DFT results

| Crystal | Symmetry | Theory | Result |
|---|---|---|---|
| monoclinic PtGaSnIrS₂ | P2₁ | HSE06 | enthalpy of formation -0.6 eV atom⁻¹ |
| cubic Sr₃Hg₃Sb₄ | I-43d | r2SCANh | volume per atom 30 Å^3/atom |
| Lu3ScO6 | Ia-3 | r2SCAN with the gap of HSE06, with independent particles | largest principal value of the long-wavelength refractive index n∞ 1.95; Wemple–DiDomenico oscillator energy 10.5 eV |
| La2O2Te | P-3m1 | r2SCAN | shear modulus of elasticity 46 GPa; Young modulus 117 GPa |